DFT results

r2SCAN run on Ru (space group Fm3̄m), pure shear stress on the (110) plane in the [11̄0] direction (remark: past the first instability in r2SCAN) finished: strain normal to the plane (at 14% shear strain) = 0.2 %, strain normal to the plane (at 17.5% shear strain) = 0.3 %, strain normal to the plane (at 21% shear strain) = 0.3 %, strain normal to the plane (at 24.5% shear strain) = 0.2 %, strain normal to the plane (at 26.4% shear strain) = 0.0 %, strain normal to the plane (at 28% shear strain) = -0.1 %
r2SCAN+rVV10 run on a-SiO₂ (1.4 free OH nm⁻²), etch step (*O)3Si(OH) + HF(g) + NH3(g) → (*O)3SiF + H2O(g) + NH3(g) (HF replacing OH, with NH3 as the proton's relay), Si site with initial Si-O bond lengths of 1.62, 1.63, 1.65 and 1.66 Å, cleavage of the 1.62 Å bond, 1.45 nm² surface cell (remark: one patch of a glass that a learned potential made; one site of one small amorphous model; the surface is metastable, as it has a lower form) finished: change in the cell's outward dipole (after the step, with any gaseous product gone, from the surface before the step) = -0.08 e Å
harmonic transition-state theory on r2SCAN+rVV10//rev-vdW-DF2 run on *CH₃CH(CH₃)OH → *CH₃CH(CH₂)OH + *H on Rh(111) predosed with chlorine to 6.0 atoms nm⁻², slab cell with a surface area of 1.01 nm² (remark: the same calculation in rev-vdW-DF2 missed its lab check on clean surfaces' barriers; any barrier to entering the layer is left out; the slab's lower magnetic state isn't used; may be too fast, as any rise to the separated fragments isn't counted) finished: log10 of the reaction probability per collision from the gas (300 °C, if the layer doesn't block it) = -2.1
r2SCAN ΔSCF run on a-InGaZnO (In:Ga:Zn = 10:1:1), In atom (neighbours O at 2.05, 2.06, 2.11, 2.15 and 2.30 Å; nearest metal In at 3.30 Å; 3.4 Å from the defect) at interstitial H (charge +1; as a hydroxyl; nearest metals Ga at 2.4 Å, In at 2.6 Å, In at 2.8 Å, In at 2.9 Å and Zn at 3.2 Å) (remark: not checked against measurements; a learned potential made the glass; includes a lasting rearrangement of the glass; without the cell's charged background, about 0.2 eV higher per unit of positive charge) finished: core-level In 3d binding-energy shift (relative to its element's mean in the defect-free film) = -0.12 eV
PBE0-D3(BJ)/SMD//B3LYP-D4 run on wet-etch step in which aqueous NH₂O⁻ breaks the SiF₂-Si bond on a Si(100)-like edge of the H-capped Si10 cage, plus 3 explicit H2O, etchant conc. 1 M, proceeding associatively (remark: this method missed its lab check) finished: Gibbs energy of the product complex relative to the separated reactants (25 °C) = -113.3 kJ/mol
PBEsol on HSE06 geometries run on monoclinic HfO₂, defect pair of an In atom occupying a Hf lattice site and a Zr atom occupying a Hf lattice site, charge +1, spin 1, about C1 symmetry, nucleus: Zr with 7 O at 2.04 to 2.22 Å, part of the defect, 2.15 Å from the atom with the most spin finished: net spin on the atom (in its Voronoi cell) = -0.013 electrons
r2SCAN run on a-InGaZnO (In:Ga:Zn = 5:1:6), In atom (bonded to 5 O; 3.58 Å from the defect) at two interstitial H from a split H2 (charge 0; as one H on metal and a hydroxyl; the metals nearest to either H are Zn at 1.7 Å, Zn at 1.8 Å, In at 2.7 Å, Zn at 2.7 Å and Zn at 2.7 Å) (remark: not checked against measurements; a learned potential made the glass; with the core hole its sign may differ) finished: initial-state In 1s binding-energy shift (relative to its element's mean in the defect-free film) = 0.06 eV, initial-state In 1s binding-energy shift (relative to the same atom without the defect) = 0.12 eV
transition-state theory with Eckart tunneling on r2SCAN-D4//ωB97X-D3(BJ) run on the gas-phase protolysis SiH2I2 + (CH3)3CNH2 → SiHI2NHC(CH3)3 + H2 (remark: the same calculation in ωB97M-V missed its lab check on rates) finished: log10 of the rate constant in cm³ molecule⁻¹ s⁻¹ (100 °C, high-pressure limit) = -31.8, log10 of the rate constant in cm³ molecule⁻¹ s⁻¹ (200 °C, high-pressure limit) = -28.7, log10 of the rate constant in cm³ molecule⁻¹ s⁻¹ (300 °C, high-pressure limit) = -26.5, log10 of the rate constant in cm³ molecule⁻¹ s⁻¹ (400 °C, high-pressure limit) = -24.9
r2SCAN on r2SCAN+rVV10 geometries run on clean, dimerized Si₀.₅Ge₀.₅(100) with p(2x2) dimer buckling, C atom (bonded to 2 C and N) of intact adsorbed aniline, 0.82 nm⁻² coverage (remark: one random arrangement of the alloy; less sure, as electrons probably drifted into a level that the hole pulls down) finished: Bader charge of C (with the core hole, counting its charge) = -0.90 e, adsorbate's gain of Bader electrons with the core hole (which overstates the charge transfer) = 0.21
r2SCAN run on zinc blende GaSb (space group F4̄3m), interstitial H atom, charge +1, C3v symmetry, atom: the defect's H, with 1 Sb and 1 Ga as neighbours finished: on-site force constant (stiffest axis, with all other atoms held) = 11.7 eV/Å², on-site force constant (middle axis, with all other atoms held) = 0.40 eV/Å², on-site force constant (softest axis, with all other atoms held) = 0.39 eV/Å², harmonic zero-point energy with H less that with D = 44 meV
r2SCAN run on Ni3Si (space group Pm-3m), interstitial Mn (remark: not checked against measurements; it pushes an atom of Ni off its site) finished: solution energy (against bulk Mn) = 3.59 eV
optB88-vdW//rev-vdW-DF2 run on splitting of surface-bound AlH(CH₃)₂ into surface-bound Al(CH₃)₂ and H on the Al/Ni-terminated (110) face of NiAl already carrying 7.5 CH₃ adsorbates per square nanometer, slab cell with a surface area of 0.94 nm² (remark: the same calculation in rev-vdW-DF2 missed its lab check on clean surfaces' barriers; the layer rearranges into a higher form than its reference, and a lower one may exist; an adsorbed state may be short-lived; the layer rearranges into a lower form than its reference; the layer has a lower arrangement that the search missed; counts from the reactant's rearranged layer; the top may be too high, as its layer is in a higher form than the reactant's) finished: reverse activation barrier from the separately adsorbed products = 0.39 eV
r2SCAN with half a core hole run on a-InGaZnO (In:Ga:Zn = 2:1:2), O atom (neighbours Ga at 1.89 Å (which has 5 O), Zn at 1.90 Å (4 O), Zn at 1.91 Å (5 O); 3.95 Å from the defect) at an O vacancy (charge 0; the missing O was bonded to 1 In and 3 Zn; nearest metals Zn at 1.5 Å, In at 1.9 Å, Zn at 2.3 Å, Zn at 2.5 Å and Zn at 3.7 Å) (remark: such values missed their lab check; a learned potential made the glass) finished: shift of the onset of the O K-edge absorption (relative to the same atom without the defect) = 0.17 eV, shift of the centroid of the O K-edge absorption (relative to the same atom without the defect) = 0.46 eV
PBEsol on HSE06 geometries run on pseudomorphic Si0.5Ge0.5 on Si(001), Si vacancy (charge -1; spin moment 1 μB; 3.4 Å into the Si from the interface; nearest its centre are Si at 0.8 Å, Si at 2.1 Å and Si at 2.2 Å) in a stack (remark: atoms' shifts narrowly missed their lab check; one small model of the interface; atoms move off their sites) finished: initial-state Si 2p binding-energy shift caused by the defect (one atom 0.8 Å from the defect's centre) = 0.54 eV, initial-state Si 2p binding-energy shift caused by the defect (one atom 2.1 Å from the defect's centre) = -0.16 eV, initial-state Si 2p binding-energy shift caused by the defect (one atom 2.2 Å from the defect's centre) = -0.21 eV, initial-state Si 2p binding-energy shift caused by the defect (one atom 2.3 Å from the defect's centre) = -0.24 eV, initial-state Si 2p binding-energy shift caused by the defect (one atom 3.4 Å from the defect's centre) = -0.17 eV, initial-state Si 2p binding-energy shift caused by the defect (one atom 3.5 Å from the defect's centre) = -0.25 eV
PBEsol run on TiN (space group Fm3̄m), open ledge along [112̄] on the (111) surface terminated by the Ti layer, monolayer-high unreconstructed step from the (375) vicinal surface, terrace width 7.4 Å, second most stable edge termination in PBEsol for μ midway between the elemental limits, lowest-coordinated edge atom Ti (CN 2), stoichiometric (remark: the same calculation in r2SCAN+rVV10 missed its lab check; the unreconstructed terrace may be unstable against steps) finished: step formation energy per period = 684 meV, step formation energy per length = 132.6 meV/Å
HSE06 on r2SCAN geometries run on a-InGaZnO (In:Ga:Zn = 1:3:2), O atom (bonded to 1 In and 2 Ga; 2.90 Å from the defect) at an O vacancy (charge 0; the missing O was bonded to 1 In and 2 Zn; nearest metals Zn at 1.8 Å, In at 1.8 Å, Zn at 1.8 Å, In at 3.4 Å and In at 3.4 Å) (remark: such values missed their lab check; a learned potential made the glass) finished: quadrupole coupling C_Q of ¹⁷O = 3.94 MHz
ωB97X-D3(BJ) run on TS of the ligand exchange SiBr₃CH₃(g) + Al(CH₃)₃(g) → SiBr₂(CH₃)₂(g) + Al(CH₃)₂Br(g), singlet PES finished: Si-Br distance (breaking bond) = 2.35 Å, Si-Br Mayer bond order (breaking bond) = 0.82, Al-C distance (breaking bond) = 2.09 Å, Al-C Mayer bond order (breaking bond) = 0.59, Si-C distance (forming bond) = 2.24 Å, Si-C Mayer bond order (forming bond) = 0.61
HSE06 on r2SCAN+rVV10 geometries run on slab model of the monoclinic ZrO₂ (011) surface (P21/c, free-standing, 8 cation layers), surface substitution 3 O → 2 N, coverage 1 per 38 Å² on each side (remark: not checked against measurements; the k-mesh can miss a band edge) finished: electron affinity (from the bulk band edge, mean of both faces) = 0.66 eV
r2SCAN on r2SCAN+rVV10 geometries run on hydroxylated α-Al₂O₃(0001) surface with 15.3 bridging OH groups per nm², surface O atom (bonded to H and 2 Al, and to Ga of the adsorbate; donating 2 H bonds to O; level with the adsorbate-free surface's top heavy atom; one of 3 alike) beside the adsorbed product of the step O-H* + Ga2Cl6 → O-Ga2Cl5* + HCl, 0.73 nm⁻² coverage (remark: the product may have lower forms) finished: Bader charge of O (ground state) = -1.48 e, Bader charge of O (with the core hole, counting its charge) = -0.93 e, range of the initial-state O 1s shifts over the like atoms (highest less lowest) = 0.26 eV
r2SCAN run on a-InGaZnO (In:Ga:Zn = 3:2:1), In atom (with a share of the trapped electrons; neighbours O at 2.13, 2.14, 2.37 and 2.54 Å; nearest metal In at 2.88 Å; 3.0 Å from the defect) at interstitial H (charge -1; as a hydroxyl; nearest metals Zn at 2.4 Å, Zn at 2.6 Å, Ga at 2.7 Å, In at 2.7 Å and In at 3.0 Å) (remark: a learned potential made the glass; metals trap two of the electrons, and in HSE06 such forms are almost never as stable as charge +1; includes a lasting rearrangement of the glass) finished: gain of s electrons in the atom's sphere (relative to the same atom without the defect) = 0.16
rev-vdW-DF2//r2SCAN+rVV10 run on GaF3(01-12) with one added GaF3 unit, ligand transfer F* + Si(CH3)4 → CH3* + SiF(CH3)3, which hands CH3 to the added Ga atom (originally bonded to 6 F), 2.01 nm² cell (remark: not checked against measurements) finished: adsorption energy before reaction (negative if bound) = -0.86 eV, reaction energy (from the separated reactants to the separated products, in the surface's lowest form found) = -1.23 eV
ωB97M-V//ωB97X-D3(BJ) run on the gas-phase protolysis Zn(C2H5)(OH) + H2O → Zn(OH)2 + C2H6 (remark: this method missed its lab check on activation energies) finished: activation enthalpy at 298 K (from separated reactants, singlet path) = 85.0 kJ/mol
r2SCAN run on amorphous InGaO_x (In/Ga = 1/5), Ga atom (bonded to 5 O; 3.75 Å from the defect) at interstitial H (charge -1; as a hydroxyl; nearest metals Ga at 2.2 Å, Ga at 2.4 Å, In at 2.7 Å, In at 3.0 Å and Ga at 3.2 Å) (remark: such values missed their lab check; a learned potential made the glass; metals trap two of the electrons, and in HSE06 such forms are almost never as stable as charge +1; includes a lasting rearrangement of the glass) finished: quadrupole coupling C_Q of ⁷¹Ga = 17.6 MHz, field-gradient asymmetry η = 0.24
r2SCAN ΔSCF on HSE06 geometries run on HfO₂ on (001) silicon, Hf atom (bonded to 5 O at 2.01 to 2.17 Å and 1 Hf at 3.46 Å; 2.0 Å from the defect's centre; 6.7 Å into the amorphous HfO2 from the interface) at an O vacancy (charge 0; 6.6 Å into the amorphous HfO2 from the interface) in a stack (remark: atoms' shifts narrowly missed their lab check; one small model of the interface; a final state kept from drawing electrons into an empty level; the frozen core made Hf's shifts 21% too large in test molecules) finished: core-level Hf 4f binding-energy shift (relative to the same atom without the defect) = -0.33 eV